{"compound": "BaLaGaS₄", "space_group": "P2₁/m", "method": "r2SCAN+rVV10", "mean Bader basin volume V_Bader of Ba [Å3]": 26.8, "mean Bader basin volume V_Bader of La [Å3]": 21.0, "mean Bader basin volume V_Bader of Ga [Å3]": 11.5, "mean Bader basin volume V_Bader of S [Å3]": 30.0}
{"compound": "SrEu(CN₂)Br₂", "space_group": "Cm", "method": "r2SCAN", "mean Bader basin volume V_Bader of Sr [Å3]": 18.8, "mean Bader basin volume V_Bader of Eu [Å3]": 20.6, "mean Bader basin volume V_Bader of C [Å3]": 6.6, "mean Bader basin volume V_Bader of N [Å3]": 18.3, "mean Bader basin volume V_Bader of Br [Å3]": 37.7}
{"compound": "TlBiZnCl₆", "space_group": "P3̄1c", "method": "r2SCAN+rVV10", "mean Bader basin volume V_Bader of Tl [Å3]": 32.6, "mean Bader basin volume V_Bader of Bi [Å3]": 20.6, "mean Bader basin volume V_Bader of Zn [Å3]": 10.4, "mean Bader basin volume V_Bader of Cl [Å3]": 32.4}
{"compound": "K2Rh2NpSe6", "space_group": "C2/m", "method": "r2SCAN+rVV10", "mean Bader basin volume V_Bader of K [Å3]": 22.1, "mean Bader basin volume V_Bader of Rh [Å3]": 15.5, "mean Bader basin volume V_Bader of Np [Å3]": 19.9, "mean Bader basin volume V_Bader of Se [Å3]": 30.5}
{"compound": "Y₃Pd₂PtSn₃", "space_group": "P6̄2m", "method": "r2SCAN", "mean Bader basin volume V_Bader of Y [Å3]": 15.7, "mean Bader basin volume V_Bader of Pd [Å3]": 26.1, "mean Bader basin volume V_Bader of Pt [Å3]": 24.3, "mean Bader basin volume V_Bader of Sn [Å3]": 24.0}
{"compound": "LaGa₂Ge₂", "space_group": "I4/mmm", "method": "r2SCAN", "mean Bader basin volume V_Bader of La [Å3]": 23.2, "mean Bader basin volume V_Bader of Ga [Å3]": 18.4, "mean Bader basin volume V_Bader of Ge [Å3]": 23.0}
{"compound": "TiVCP", "space_group": "P6₃mc", "method": "r2SCAN", "mean Bader basin volume V_Bader of Ti [Å3]": 8.5, "mean Bader basin volume V_Bader of V [Å3]": 8.4, "mean Bader basin volume V_Bader of C [Å3]": 12.1, "mean Bader basin volume V_Bader of P [Å3]": 17.9}
{"compound": "AlTa₃Te₆", "space_group": "Pnma", "method": "r2SCAN+rVV10", "mean Bader basin volume V_Bader of Al [Å3]": 10.0, "mean Bader basin volume V_Bader of Ta [Å3]": 16.2, "mean Bader basin volume V_Bader of Te [Å3]": 34.5}
{"compound": "Ag₂CuGaS₄", "space_group": "I4̄", "method": "r2SCAN", "mean Bader basin volume V_Bader of Ag [Å3]": 20.6, "mean Bader basin volume V_Bader of Cu [Å3]": 13.1, "mean Bader basin volume V_Bader of Ga [Å3]": 12.6, "mean Bader basin volume V_Bader of S [Å3]": 24.5}
{"compound": "Cu₂GeSeS₂", "space_group": "Imm2", "method": "r2SCAN", "mean Bader basin volume V_Bader of Cu [Å3]": 14.0, "mean Bader basin volume V_Bader of Ge [Å3]": 14.9, "mean Bader basin volume V_Bader of Se [Å3]": 26.9, "mean Bader basin volume V_Bader of S [Å3]": 23.1}
{"compound": "Pd₄Ag₃Au₄", "space_group": "Immm", "method": "r2SCAN", "mean Bader basin volume V_Bader of Pd [Å3]": 15.8, "mean Bader basin volume V_Bader of Ag [Å3]": 15.4, "mean Bader basin volume V_Bader of Au [Å3]": 18.4}
{"compound": "WCrB₂", "space_group": "I4̄m2", "method": "r2SCAN", "mean Bader basin volume V_Bader of W [Å3]": 12.6, "mean Bader basin volume V_Bader of Cr [Å3]": 9.1, "mean Bader basin volume V_Bader of B [Å3]": 8.2}
{"compound": "ScMnFe", "space_group": "Imma", "method": "r2SCAN", "mean Bader basin volume V_Bader of Sc [Å3]": 11.5, "mean Bader basin volume V_Bader of Mn [Å3]": 17.1, "mean Bader basin volume V_Bader of Fe [Å3]": 17.9}
{"compound": "Rb3SnF7", "space_group": "Cm", "method": "r2SCAN", "mean Bader basin volume V_Bader of Rb [Å3]": 26.5, "mean Bader basin volume V_Bader of Sn [Å3]": 9.1, "mean Bader basin volume V_Bader of F [Å3]": 16.3}
{"compound": "NbMoMn4", "space_group": "F-43m", "method": "r2SCAN", "mean Bader basin volume V_Bader of Nb [Å3]": 15.5, "mean Bader basin volume V_Bader of Mo [Å3]": 18.1, "mean Bader basin volume V_Bader of Mn [Å3]": 13.0}
{"compound": "KRaTaS₄", "space_group": "P2₁/m", "method": "r2SCAN+rVV10", "mean Bader basin volume V_Bader of K [Å3]": 22.5, "mean Bader basin volume V_Bader of Ra [Å3]": 30.8, "mean Bader basin volume V_Bader of Ta [Å3]": 14.4, "mean Bader basin volume V_Bader of S [Å3]": 36.1}
{"compound": "ZrAuZnGa", "space_group": "Pmmm", "method": "r2SCAN", "mean Bader basin volume V_Bader of Zr [Å3]": 14.2, "mean Bader basin volume V_Bader of Au [Å3]": 23.0, "mean Bader basin volume V_Bader of Zn [Å3]": 14.7, "mean Bader basin volume V_Bader of Ga [Å3]": 17.2}
{"compound": "Y₃TcO₇", "space_group": "C222₁", "method": "r2SCAN", "mean Bader basin volume V_Bader of Y [Å3]": 12.5, "mean Bader basin volume V_Bader of Tc [Å3]": 9.9, "mean Bader basin volume V_Bader of O [Å3]": 13.9}
{"compound": "Fe2Ge", "space_group": "P-3m1", "method": "r2SCAN", "mean Bader basin volume V_Bader of Fe [Å3]": 11.2, "mean Bader basin volume V_Bader of Ge [Å3]": 14.6}
{"compound": "ScRh₂Ge", "space_group": "P4/mmm", "method": "r2SCAN", "mean Bader basin volume V_Bader of Sc [Å3]": 9.3, "mean Bader basin volume V_Bader of Rh [Å3]": 17.8, "mean Bader basin volume V_Bader of Ge [Å3]": 15.0}
{"compound": "Nd₂SnS₅", "space_group": "Pbam", "method": "r2SCAN", "mean Bader basin volume V_Bader of Nd [Å3]": 18.3, "mean Bader basin volume V_Bader of Sn [Å3]": 14.9, "mean Bader basin volume V_Bader of S [Å3]": 25.1}
{"compound": "BaYMn₂O₅", "space_group": "P4/nmm", "method": "r2SCAN+U", "mean Bader basin volume V_Bader of Ba [Å3]": 22.3, "mean Bader basin volume V_Bader of Y [Å3]": 12.1, "mean Bader basin volume V_Bader of Mn [Å3]": 9.4, "mean Bader basin volume V_Bader of O [Å3]": 12.9}
{"compound": "Na₂InPuBr₆", "space_group": "R3", "method": "r2SCAN+U", "mean Bader basin volume V_Bader of Na [Å3]": 10.0, "mean Bader basin volume V_Bader of In [Å3]": 32.6, "mean Bader basin volume V_Bader of Pu [Å3]": 22.0, "mean Bader basin volume V_Bader of Br [Å3]": 43.3}
{"compound": "Ti₁₀NiSnSb₄", "space_group": "I422", "method": "r2SCAN", "mean Bader basin volume V_Bader of Ti [Å3]": 12.7, "mean Bader basin volume V_Bader of Ni [Å3]": 19.2, "mean Bader basin volume V_Bader of Sn [Å3]": 25.0, "mean Bader basin volume V_Bader of Sb [Å3]": 28.4}